Simulation summary

## La$_{2}$AgCu (P4/mmm)
WC results
average DOS within approximately ±0.2 eV of the Fermi level: 1.080 states/eV per atom
avg. Fermi velocity v$_{F}$: 3.554 10⁵ m/s

## La$_{2}$InGa(110) slab (P4/mmm), 8.0 Å thin film
MS-PBEl results
average DOS within approximately ±0.2 eV of the Fermi level: 1.053 states/eV per atom